Calculated properties

formula	space group	system	theory	remark	result
In$_2$ZrF$_6$	#12	O on the F site (O$_\text{F}$) (site 1 of 2), 1 in 18	DFT (LDA)	-	theoretical widest gap in the density of states around E$_F$ 1.699 eV; theoretical energy gap between occupied and unoccupied states 0.138 eV
K$_2$SnSeTe	#2	neutral K-site vacancy (V$_\text{K}$) (6-fold site), 30-atom cell	DFT (PBEsol)	-	theoretical widest gap in the density of states around E$_F$ 0.879 eV; theoretical energy gap between occupied and unoccupied states 0.000 eV
NbVO5	Pnma	Ga substituting for V, 1 in 4	HISS	doubtful	theoretical widest gap in the density of states around E$_F$ 2.113 eV; total spin magnetic moment of the cell 2 μ_B
barium tetrafluorobromate	#82	O on the F site (O$_\text{F}$) (site 2 of 4), 1 in 32	DFT (r2SCAN)	-	theoretical widest gap in the density of states around E$_F$ 2.525 eV; theoretical energy gap between occupied and unoccupied states 1.301 eV